Computed values

compound  system  method  remark  result
amorphous phase of In-Ga-Zn-O with 1:4:1 cation stoichiometry  Ga atom (bonded to 5 O; 3.65 Å from the defect) at an O vacancy (charge 0; the missing O was bonded to 3 Ga; nearest metals Ga at 1.5 Å, Ga at 1.7 Å, Ga at 2.5 Å, Ga at 3.3 Å and Ga at 3.5 Å)  DFT-r2SCAN  such values missed their lab check; a learned potential made the glass  quadrupole coupling C_Q of ⁷¹Ga -15.6 MHz; field-gradient asymmetry η 0.44
amorphous Ga2O3  Ga atom (bonded to 4 O; 3.48 Å from the defect) at an O vacancy holding two H (charge +2; as one H on metal and a hydroxyl; the missing O was bonded to 3 Ga; nearest metals Ga at 1.7 Å, Ga at 2.1 Å, Ga at 2.9 Å, Ga at 3.3 Å and Ga at 3.4 Å)  HSE06 on r2SCAN geometries  such values missed their lab check; a learned potential made the glass  quadrupole coupling C_Q of ⁷¹Ga 27.1 MHz
indium gallium oxide (amorphous, 1 In per 5 Ga)  Ga atom (bonded to 4 O; 3.75 Å from the defect) at interstitial H (charge -1; as a hydroxyl; nearest metals Ga at 2.5 Å, In at 2.7 Å, Ga at 2.7 Å, Ga at 2.9 Å and Ga at 2.9 Å)  DFT-r2SCAN  such values missed their lab check; a learned potential made the glass; metals trap two of the electrons, and in HSE06 such forms are almost never as stable as charge +1  quadrupole coupling C_Q of ⁷¹Ga -14.9 MHz; field-gradient asymmetry η 0.50
gallium zinc oxide (amorphous, 2 Ga per 1 Zn)  Ga atom (neighbours O at 1.88, 1.93, 1.96 and 2.00 Å; H at 1.72 and 1.91 Å; nearest metal Zn at 2.97 Å; 1.7 Å from the defect) at an O vacancy holding two H (charge 0; as two H on metals; the missing O was bonded to 2 Ga and 1 Zn; nearest metals Ga at 1.7 Å, Zn at 1.8 Å, Ga at 2.1 Å, Ga at 3.0 Å and Ga at 3.3 Å)  HSE06 on r2SCAN geometries  such values missed their lab check; a learned potential made the glass  quadrupole coupling C_Q of ⁷¹Ga -7.5 MHz; field-gradient asymmetry η 0.48
amorphous phase of In-Ga-Zn-O with 1:3:2 cation stoichiometry  Ga atom (with a share of the trapped electrons; neighbours O at 1.91, 1.91 and 1.98 Å; nearest metal In at 2.68 Å; 2.96 Å from the defect) at interstitial H (charge -1; as a hydroxyl; nearest metals Ga at 2.4 Å, Zn at 2.4 Å, In at 2.7 Å, Ga at 3.0 Å and Ga at 3.0 Å)  HSE06 on r2SCAN geometries  such values missed their lab check; a learned potential made the glass; metals trap two of the electrons, and in HSE06 such forms are almost never as stable as charge +1; the sign means little, as η is near 1  quadrupole coupling C_Q of ⁷¹Ga -20.9 MHz; field-gradient asymmetry η 0.97
gallium zinc oxide (amorphous, 5 Ga per 1 Zn)  Ga atom (bonded to 5 O at 1.83 to 2.14 Å), defect-free, melt-quenched sample 7  DFT-r2SCAN  such values missed their lab check; a learned potential made the glass  quadrupole coupling C_Q of ⁷¹Ga -17.5 MHz; field-gradient asymmetry η 0.85
amorphous phase of In-Ga-Zn-O with 2:1:3 cation stoichiometry  Ga atom (bonded to 5 O; 2.51 Å from the defect) at interstitial H (charge +1; as a hydroxyl; nearest metals Ga at 2.5 Å, In at 2.5 Å, Ga at 2.8 Å, Zn at 2.9 Å and In at 2.9 Å)  DFT-r2SCAN  such values missed their lab check; a learned potential made the glass  quadrupole coupling C_Q of ⁷¹Ga -7.7 MHz; field-gradient asymmetry η 0.76
gallium zinc oxide (amorphous, 1 Ga per 1 Zn)  Ga atom (bonded to 4 O; 3.85 Å from the defect) (the higher in coupling of 2 such) at an O vacancy holding two H (charge +2; as one H on metal and a hydroxyl; the missing O was bonded to 2 Ga and 1 Zn; nearest metals Zn at 1.7 Å, Ga at 1.8 Å, Ga at 3.0 Å, Ga at 3.1 Å and Ga at 3.6 Å)  DFT-r2SCAN  such values missed their lab check; a learned potential made the glass; includes a lasting rearrangement of the glass  quadrupole coupling C_Q of ⁷¹Ga 10.6 MHz; field-gradient asymmetry η 0.72
indium gallium oxide (amorphous, 2 In per 1 Ga)  Ga atom (bonded to 4 O; to 5 O without the defect; 3.01 Å from the defect) at an O vacancy holding two H (charge +2; as one H on metal and a hydroxyl; the missing O was bonded to 2 In and 2 Ga; nearest metals Ga at 1.9 Å, In at 2.2 Å, In at 2.3 Å, Ga at 3.3 Å and Ga at 3.5 Å)  HSE06 on r2SCAN geometries  such values missed their lab check; a learned potential made the glass  quadrupole coupling C_Q of ⁷¹Ga -15.5 MHz
indium gallium oxide (amorphous, 1 In per 2 Ga)  Ga atom (neighbours O at 1.84, 1.95, 1.99 and 2.02 Å; H at 1.71 Å; nearest metal Ga at 2.97 Å; 1.71 Å from the defect) at an O vacancy holding one H (charge +1; as H on metal; the missing O was bonded to 3 In and 1 Ga; nearest metals Ga at 1.9 Å, In at 2.1 Å, In at 2.3 Å, In at 2.7 Å and In at 3.6 Å)  DFT-r2SCAN  such values missed their lab check; a learned potential made the glass  quadrupole coupling C_Q of ⁷¹Ga -7.3 MHz; field-gradient asymmetry η 0.63
amorphous phase of In-Ga-Zn-O with 1:2:1 cation stoichiometry  Ga atom (bonded to 4 O and 1 H; to 4 O without the defect; 2.06 Å from the defect) at an O vacancy with two H 2.2 and 4.7 Å away (charge +2; as one H on metal and a hydroxyl; the missing O was bonded to 2 In, 1 Ga and 1 Zn; the metals nearest to the vacant site are Zn at 2.0 Å, Ga at 2.1 Å, In at 2.5 Å, In at 2.9 Å and Ga at 3.2 Å)  DFT-r2SCAN  such values missed their lab check; a learned potential made the glass  quadrupole coupling C_Q of ⁷¹Ga -14.1 MHz; field-gradient asymmetry η 0.67
amorphous In-Ga-Zn oxide (In:Ga:Zn = 2:3:1)  Ga atom (neighbours O at 1.90, 1.91, 1.92, 1.98, 2.18 and 2.28 Å; nearest metal In at 2.93 Å; 2.86 Å from the defect) at interstitial H (charge +1; as a hydroxyl; nearest metals Ga at 2.4 Å, Ga at 2.5 Å, In at 2.7 Å, Ga at 2.9 Å and Ga at 3.0 Å)  LAK on r2SCAN geometries  such values missed their lab check; a learned potential made the glass; the sign means little, as η is near 1  quadrupole coupling C_Q of ⁷¹Ga 19.6 MHz; field-gradient asymmetry η 0.96
gallium zinc oxide (amorphous, 1 Ga per 2 Zn)  Ga atom (bonded to 4 O; 2.90 Å from the defect) at an O vacancy holding two H (charge +2; as one H on metal and a hydroxyl; the missing O was bonded to 2 Ga and 1 Zn; nearest metals Ga at 1.9 Å, Ga at 1.9 Å, Ga at 2.9 Å, Zn at 3.0 Å and Zn at 3.3 Å)  LAK on r2SCAN geometries  such values missed their lab check; a learned potential made the glass  quadrupole coupling C_Q of ⁷¹Ga -5.7 MHz
amorphous phase of In-Ga-Zn-O with 2:1:2 cation stoichiometry  Ga atom (bonded to 5 O; 3.57 Å from the defect) at an O vacancy holding one H (charge +1; as H on metal; the missing O was bonded to 2 In and 1 Ga; nearest metals In at 2.0 Å, Ga at 2.0 Å, In at 2.1 Å, Ga at 3.2 Å and Zn at 3.6 Å)  HSE06 on r2SCAN geometries  such values missed their lab check; a learned potential made the glass; includes a lasting rearrangement of the glass; the sign means little, as η is near 1  quadrupole coupling C_Q of ⁷¹Ga -17.2 MHz
indium gallium oxide (amorphous, 3 In per 1 Ga)  Ga atom (bonded to 4 O; 3.53 Å from the defect) at an O vacancy (charge 0; the missing O was bonded to 2 In and 1 Ga; nearest metals In at 1.6 Å, Ga at 1.6 Å, In at 2.3 Å, In at 3.2 Å and Ga at 3.5 Å)  DFT-r2SCAN  such values missed their lab check; a learned potential made the glass; the sign means little, as η is near 1  quadrupole coupling C_Q of ⁷¹Ga 10.5 MHz; field-gradient asymmetry η 0.94
amorphous InGaZnO4 with a low mass density of 4.75 g cm⁻³  Ga atom (bonded to 4 O; 3.42 Å from the defect) at an O vacancy (charge +2; the missing O was bonded to 1 In and 3 Zn; nearest metals Zn at 2.0 Å, Zn at 2.5 Å, In at 2.5 Å, Zn at 2.9 Å and Zn at 3.2 Å)  LAK on r2SCAN geometries  such values missed their lab check; a learned potential made the glass; the sign means little, as η is near 1  quadrupole coupling C_Q of ⁷¹Ga -18.7 MHz
amorphous phase of In-Ga-Zn-O with 5:1:6 cation stoichiometry  Ga atom (bonded to 4 O; 3.29 Å from the defect) at an O vacancy holding one H (charge +1; as H on metal; the missing O was bonded to 2 In and 2 Zn; nearest metals Zn at 2.0 Å, In at 2.1 Å, In at 2.1 Å, Ga at 3.7 Å and Ga at 3.7 Å)  HSE06 on r2SCAN geometries  such values missed their lab check; a learned potential made the glass; includes a lasting rearrangement of the glass  quadrupole coupling C_Q of ⁷¹Ga -13.1 MHz
amorphous phase of In-Ga-Zn-O with 1:3:6 cation stoichiometry  Ga atom (bonded to 5 O; to 4 O without the defect; 3.46 Å from the defect) at interstitial H (charge -1; as H on metal; nearest metals Zn at 1.7 Å, Zn at 1.9 Å, Zn at 2.0 Å, Zn at 3.1 Å and Zn at 3.4 Å)  DFT-r2SCAN  such values missed their lab check; a learned potential made the glass; usually not the lowest form at this charge; includes a lasting rearrangement of the glass  quadrupole coupling C_Q of ⁷¹Ga -14.0 MHz; field-gradient asymmetry η 0.49